Pb<sub>3</sub>Ta<sub>2</sub>Se<sub>3</sub> (space group P-6m2, no. 187) (ISPIN = 1) was studied in r2SCAN, where its formation energy equals -0.51 eV/atom.

Within PBEsol, MnVO<sub>3</sub>F<sub>3</sub> (space group R3, no. 146) is found to have a formation energy of -2.28 eV/atom.

LiMnN (space group F-43m, no. 216) was studied in PBE, where its formation energy equals -0.19 eV/atom.

Within r2SCAN, NiPd<sub>3</sub>S<sub>4</sub> (space group P4<sub>2</sub>/m, no. 84) is found to have a formation energy of -0.48 eV/atom.

Within r2SCAN+rVV10, NaCu<sub>2</sub>InI<sub>6</sub> (space group C2, no. 5) is found to have a formation energy of -0.58 eV/atom.

NpCoGe (space group Pnma, no. 62) was studied in r2SCAN, where its formation energy equals -0.49 eV/atom.

Within PBE, CsFeF<sub>4</sub> (space group Cmcm, no. 63) is found to have a formation energy of -2.44 eV/atom.

Cs<sub>2</sub>BeS<sub>2</sub> (space group Ibam, no. 72) was studied in r2SCAN, where its formation energy equals -1.30 eV/atom.

As measured, EuSe (Fm-3m) has a formation enthalpy of -392.5 kJ/mol. Within HSE06, rock salt europium monoselenide (space group Fm-3m, no. 225) is found to have a formation energy of -2.24 eV/atom.

Within r2SCAN, Rb<sub>2</sub>Mn<sub>2</sub>Co<sub>2</sub>H<sub>13</sub> (space group Cm, no. 8) is found to have a formation energy of -0.10 eV/atom.

Within PBE, Gd<sub>3</sub>CuS<sub>5</sub> (space group Cmc2<sub>1</sub>, no. 36) is found to have a formation energy of -1.75 eV/atom.

Within PBE, CuTa<sub>2</sub>WS<sub>6</sub> (space group Cc, no. 9) is found to have a formation energy of -0.91 eV/atom.